Calculated properties

When 1T-ZrTe2 in P-3m1 is calculated with rev-vdW-DF2, the magnetic moment is 0.00 μB per atom.
When CrVO4-type indium orthovanadate is calculated with DFT (r2SCAN), the magnetic moment is 0.00 μB per atom.
We ran DFT (r2SCAN) on Pd8In in I4/mmm and found that its magnetic moment is 0.00 μB per atom.
When Mg3O(OH)4 in P-3m1 is calculated with rev-vdW-DF2, the magnetic moment is 0.00 μB per atom.
We ran r²SCAN+rVV10 on Na2S in Pnma and found that its magnetic moment is 0.00 μB per atom.
We ran DFT (r2SCAN) on NaTa3N5 in Cmcm and found that its magnetic moment is 0.00 μB per atom.
We ran DFT (r2SCAN) on As2S5 in P-1 and found that its magnetic moment is 0.00 μB per atom.
We ran r²SCAN+rVV10 on LaRhGe2 (lanthanum rhodium germanide) in Cmcm and found that its magnetic moment is 0.00 μB per atom.
When Sr3AlN3 (strontium aluminum nitride) in P63/m is calculated with DFT (r2SCAN), the magnetic moment is 0.00 μB per atom.
When CS3Sc4 in I4/mmm is calculated with DFT (r2SCAN), the magnetic moment is 0.00 μB per atom.
We ran DFT (r2SCAN) on BaPtSi (barium platinum silicide) in P213 and found that its magnetic moment is 0.00 μB per atom.
We ran DFT (r2SCAN) on intermetallic Rh3In2Sn2 in R-3m and found that its magnetic moment is 0.00 μB per atom.
We ran DFT-PBEsol on intermetallic TiCo7 in Fm-3m and found that its magnetic moment is 1.05 μB per atom.
We ran DFT (r2SCAN) on Ba2InOsO6 in Fm-3m and found that its magnetic moment is 0.00 μB per atom.
When Ba3MgO4 (barium magnesium oxide) in Amm2 is calculated with DFT (r2SCAN), the magnetic moment is 0.00 μB per atom.
When Sr4Mo4O11 (strontium molybdenum oxide) in P4/mmm is calculated with DFT (r2SCAN), the magnetic moment is 0.00 μB per atom.